DFT results

zinc-blende GaAs [F-43m], He migration by the interstitial mechanism, path: the lowest for long-range travel, charge 0 by DFT (r2SCAN) (remark: this method missed its lab check) => activation volume for migration (positive when the barrier increases with pressure) 2.8 Å³, biaxial strain sensitivity of the activation energy for migration, (001) plane, tension positive -15 meV/%, min. dE_m/dε over orientations (uniaxial stress ∥ [110], tensile ε > 0) -24 meV/%, max. dE_m/dε over orientations (uniaxial stress ∥ [110], tensile ε > 0) 10 meV/%